Crystal; Case; Functional; Remark; Result
reaction step from WF₆* and SiH₃* to WF₅* and SiH₃F* on the W(110) facet; -; harmonic transition-state theory on RPBE//rev-vdW-DF2; "an adsorbed state has a lower form, perhaps behind a barrier; DFT didn't follow the whole path"; "log10 of the forward rate constant in s⁻¹ (200 °C, per site at unit coverages) 11.6; log10 of the forward rate constant in s⁻¹ (300 °C, per site at unit coverages) 11.8; log10 of the forward rate constant in s⁻¹ (400 °C, per site at unit coverages) 11.9"
the reaction Ru(Me-amd)2(CO)2* → Ru(Me-amd)2(CO)* + CO* on Ru(10-15) precovered with 5.9 O per nm²; 1.69 nm² cell, Me-amd: N,N'-dimethylacetamidinate; harmonic transition-state theory on RPBE//rev-vdW-DF2; "the layer rearranges into a higher form than its reference, and a lower one may exist; the search may have missed a lower arrangement of the layer; only an estimate, as no saddle converged; may be too fast, as any rise to the separated fragments isn't counted; the reactant is unbound in this method, so this means little"; "log10 of the forward rate constant in s⁻¹ (200 °C) 9.6; log10 of the forward rate constant in s⁻¹ (300 °C) 10.3; log10 of the forward rate constant in s⁻¹ (400 °C) 10.7"
splitting of surface-bound CH₃F into surface-bound CH₃ and one fluorine adatom on the molybdenum/silicon-terminated (110) face of tetragonal MoSi₂; -; harmonic transition-state theory on RPBE//rev-vdW-DF2; -; "log10 of the forward rate constant in s⁻¹ (200 °C) 5.2; log10 of the forward rate constant in s⁻¹ (300 °C) 6.6; log10 of the forward rate constant in s⁻¹ (400 °C) 7.7; log10 of the backward rate constant in s⁻¹ (300 °C, per site at unit coverages) -2.9; log10 of the reaction probability per collision from the gas (300 °C) -9.1"
the reaction MoH2Cp2* → MoH2(cyclo[CCHCHCHCH])(Cp)* + H* on Mo(321) precovered with 10.8 O per nm²; 1.67 nm² cell; harmonic transition-state theory on rev-vdW-DF2; "this method missed its lab check on clean surfaces' barriers; an adsorbate's ring lies on the surface, and has nearly left its metal; an adsorbed state may be short-lived; it may split as it lands; the barrier may be too low, as DFT didn't follow the whole path; the path may rise further; only an estimate, as no saddle converged; may be too fast, as any rise to the separated fragments isn't counted"; "log10 of the forward rate constant in s⁻¹ (200 °C) 8.4; log10 of the forward rate constant in s⁻¹ (300 °C) 9.2; log10 of the forward rate constant in s⁻¹ (400 °C) 9.7"
surface reaction HCOOH_ads → HCOO_ads + H_ads on Ir(211) with 9.1 × 10¹⁴ cm⁻² of preadsorbed CO; 1.09 nm² cell; harmonic transition-state theory on optB88-vdW//rev-vdW-DF2; the same calculation in rev-vdW-DF2 missed its lab check on clean surfaces' barriers; "log10 of the forward rate constant in s⁻¹ (200 °C) 9.7; log10 of the forward rate constant in s⁻¹ (300 °C) 10.3; log10 of the forward rate constant in s⁻¹ (400 °C) 10.7; log10 of the backward rate constant in s⁻¹ (300 °C, per site at unit coverages) 5.4"
splitting of chemisorbed Mo(OH)Cl₄ into adsorbed MoOCl₄ and a hydrogen adatom on Si-terminated Mo₅Si₃(110); -; harmonic transition-state theory on RPBE//rev-vdW-DF2; -; "log10 of the forward rate constant in s⁻¹ (200 °C) 5.3; log10 of the forward rate constant in s⁻¹ (300 °C) 6.7; log10 of the forward rate constant in s⁻¹ (400 °C) 7.6; log10 of the backward rate constant in s⁻¹ (300 °C, per site at unit coverages) 4.6"
the reaction Ni(CH2CHCH2)2* → Ni(CH2CHCH2)(CH2CHCH)* + H* on Si-terminated NiSi2(111) precovered with 2.6 N(CH3)2 per nm²; 1.15 nm² cell; harmonic transition-state theory on r2SCAN+rVV10//rev-vdW-DF2; "the same calculation in rev-vdW-DF2 missed its lab check on clean surfaces' barriers; may be too fast, as any rise to the separated fragments isn't counted"; "log10 of the forward rate constant in s⁻¹ (200 °C) 1.8; log10 of the forward rate constant in s⁻¹ (300 °C) 3.7; log10 of the forward rate constant in s⁻¹ (400 °C) 5.1; log10 of the reaction probability per collision from the gas (300 °C, if the layer doesn't block it) 0.0"
reaction Al(Cp)* → Al* + (Cp)* on Al/Cu-terminated θ-CuAl2(101); -; harmonic transition-state theory on r2SCAN+rVV10//rev-vdW-DF2; the same calculation in rev-vdW-DF2 missed its lab check on barriers; "log10 of the forward rate constant in s⁻¹ (200 °C) 6.6; log10 of the forward rate constant in s⁻¹ (300 °C) 7.6; log10 of the forward rate constant in s⁻¹ (400 °C) 8.3; log10 of the backward rate constant in s⁻¹ (300 °C, per site at unit coverages) 7.7; log10 of the reaction probability per collision from the gas (300 °C) 0.0"
reaction Si2H6* → 2 SiH3* on Si-terminated MnP-type RhSi(011) (axes b < a < c) precovered with 12.6 Si per nm²; 1.58 nm² cell; harmonic transition-state theory on rev-vdW-DF2; "this method missed its lab check on clean surfaces' barriers; the search may have missed a lower arrangement of the layer"; "log10 of the forward rate constant in s⁻¹ (200 °C) 3.8; log10 of the forward rate constant in s⁻¹ (300 °C) 5.2; log10 of the forward rate constant in s⁻¹ (400 °C) 6.2; log10 of the backward rate constant in s⁻¹ (300 °C, per site at unit coverages) -3.5; log10 of the reaction probability per collision from the gas (300 °C) -6.2"
reaction Ni(EtCp)2* + H* → Ni(EtCp)* + EtCpH* on Ni(111); EtCpH: 1-ethylcyclopentadiene; harmonic transition-state theory on rev-vdW-DF2; "this method missed its lab check on barriers; the path may rise further; only an estimate, as no saddle converged"; "log10 of the forward rate constant in s⁻¹ (200 °C, per site at unit coverages) 9.0; log10 of the forward rate constant in s⁻¹ (300 °C, per site at unit coverages) 9.7; log10 of the forward rate constant in s⁻¹ (400 °C, per site at unit coverages) 10.2; log10 of the backward rate constant in s⁻¹ (300 °C, per site at unit coverages) 1.1"
reaction Rh(C2H4)2(acac)* → Rh(CH3C(O)CHC(CH2)O)(C2H4)2* + H* on Rh(111) precovered with 10.2 O per nm²; 1.57 nm² cell, acac: acetylacetonate; harmonic transition-state theory on rev-vdW-DF2; "this method missed its lab check on clean surfaces' barriers; includes a transfer of charge that depends on the cell, and is probably overstated; may be too fast, as any rise to the separated fragments isn't counted"; "log10 of the forward rate constant in s⁻¹ (200 °C) 1.2; log10 of the forward rate constant in s⁻¹ (300 °C) 3.1; log10 of the forward rate constant in s⁻¹ (400 °C) 4.5"
dissociation of surface-bound cyclo[CH₂CH₂CH₂CH₂CH] into cyclo[CH₂CH₂CH₂CHCH]* and H* on NiAl(100) terminated by Al; -; harmonic transition-state theory on optB88-vdW//rev-vdW-DF2; the same calculation in rev-vdW-DF2 missed its lab check on barriers; "log10 of the forward rate constant in s⁻¹ (200 °C) 4.5; log10 of the forward rate constant in s⁻¹ (300 °C) 6.0; log10 of the forward rate constant in s⁻¹ (400 °C) 7.1; log10 of the backward rate constant in s⁻¹ (300 °C, per site at unit coverages) 0.7"